First-principles data

Br substituting for one Si atom in the top layer of the Co/Si-terminated CoSi(100) surface (Br shifts off the site during geometry optimization) was studied in rev-vdW-DF2 (remark: this method missed its lab check on pure metals; the clean slab may be magnetic), where its substitution energy (Br taken from gaseous HBr minus ½ H2, Si returned to solid Si) equals 0.02 eV.
one N dopant at a first-layer Cu lattice site of the Cu(110) slab (N shifts off the site during geometry optimization) was studied in BEEF-vdW on rescaled rev-vdW-DF2 geometries (remark: the same calculation in rev-vdW-DF2 missed its lab check on pure metals), where its substitution energy (N taken from gaseous NH3 minus 3/2 H2, Cu returned to solid Cu) equals 2.50 eV and its segregation energy (from the like site 3.7 Å deep, negative if this site is favored) equals -1.10 eV.
Within RPBE on rescaled rev-vdW-DF2 geometries, the Ni_Al defect in the topmost plane of the Al-terminated (110) surface of Al3Ta (remark: the same calculation in rev-vdW-DF2 missed its lab check on pure metals) is found to have a substitution energy (Ni taken from ferromagnetic solid Ni, Al returned to solid Al) of 0.35 eV and a segregation energy (from the like site 5.3 Å deep, negative if this site is favored) of 0.17 eV.
P_Mo in Mo3Si(110) (Si-terminated, site depth 4.1 Å) was studied in RPBE on rescaled rev-vdW-DF2 geometries (remark: the same calculation in rev-vdW-DF2 missed its lab check on pure metals), where its substitution energy (P taken from gaseous PH3 minus 3/2 H2, Mo returned to solid Mo) equals 1.13 eV.
Ni_Ta in TaSi2(10-12) (Si-terminated, site depth 3.3 Å) was studied in rev-vdW-DF2 (remark: this method missed its lab check on pure metals), where its substitution energy (Ni taken from ferromagnetic solid Ni, Ta returned to solid Ta) equals 1.70 eV and its segregation energy (from the like site 4.2 Å deep, negative if this site is favored) equals -0.65 eV.
I in place of one Ir atom in the top plane of the stepped Ir(211) surface (I relaxes off the site) was studied in rev-vdW-DF2 (remark: this method missed its lab check on pure metals; metastable, as the impurity lies lower away from the site), where its substitution energy (I taken from gaseous HI minus ½ H2, Ir returned to solid Ir) equals -1.89 eV and its segregation energy (from the like site 4.6 Å deep, negative if this site is favored) equals -6.31 eV.
Within RPBE on r2SCAN geometries, Nb_Ta substitutional defect in amorphous TaN (averaged over the different sites) (remark: not checked against measurements; a learned potential made the glass) is found to have a substitution energy (against bulk Nb and bulk Ta) of -0.11 eV.
Within r2SCAN+rVV10 on rescaled rev-vdW-DF2 geometries, substitutional Ti at the Al site 2.1 Å below the Al/Ni-terminated NiAl(110) surface (remark: the same calculation in rev-vdW-DF2 missed its lab check on pure metals) is found to have a substitution energy (Ti taken from solid Ti, Al returned to solid Al) of 0.27 eV and a segregation energy (from the like site 4.2 Å deep, negative if this site is favored) of -0.23 eV.
Ta substituted for one Mo atom 0.1 Å beneath the Mo/Si-terminated tetragonal MoSi2(110) surface was studied in BEEF-vdW on rescaled rev-vdW-DF2 geometries (remark: the same calculation in rev-vdW-DF2 missed its lab check on pure metals), where its substitution energy (Ta taken from solid Ta, Mo returned to solid Mo) equals 0.37 eV and its segregation energy (from the like site 4.6 Å deep, negative if this site is favored) equals -0.10 eV.
Within RPBE on rescaled rev-vdW-DF2 geometries, Br in place of one Ru atom in the top plane of the stepped Ru(10-15) surface (Br relaxes off the site) (remark: the same calculation in rev-vdW-DF2 missed its lab check on pure metals) is found to have a substitution energy (Br taken from gaseous HBr minus ½ H2, Ru returned to solid Ru) of -1.14 eV and a segregation energy (from the like site 3.9 Å deep, negative if this site is favored) of -5.81 eV.
Within rev-vdW-DF2, Cu_Si in NiSi(010) (Ni/Si-terminated, site depth 3.3 Å) (b < a < c setting) (remark: this method missed its lab check on pure metals) is found to have a substitution energy (Cu taken from solid Cu, Si returned to solid Si) of 1.17 eV and a segregation energy (from the like site 5.0 Å deep, negative if this site is favored) of -0.08 eV.
substitutional Ni at the Al site 4.3 Å below the Al/Rh-terminated RhAl(110) surface was studied in r2SCAN+rVV10 on rescaled rev-vdW-DF2 geometries (remark: the same calculation in rev-vdW-DF2 missed its lab check on pure metals), where its substitution energy (Ni taken from ferromagnetic solid Ni, Al returned to solid Al) equals 2.40 eV.